We ran r2SCAN on N on O's site with added H near the interface of amorphous Al2O3 on amorphous In3GaZn2O8 (6.9 Å into the amorphous In3GaZn2O8 from interface 1) (remark: one site in one model; a metastable level in HSE06; the glass itself may hold the carrier; includes a wider rearrangement of the stack; the same calculation in HSE06 missed its lab check) and found that its transition level above valence band of amorphous In3GaZn2O8 (+4/+3) is 0.78 eV.
We ran HISS on substitutional gallium (Ga_Hf) near the interface in an amorphous HfO2-on-In3GaZn2O8 stack, both layers amorphous (1.2 Å deep in the a-HfO2 layer measured from interface 2, bonded to 6 O) (remark: one site in one model; a metastable level in HSE06; the same calculation in HSE06 missed its lab check) and found that its transition level above valence band of amorphous In3GaZn2O8 (0/-1) is 1.74 eV.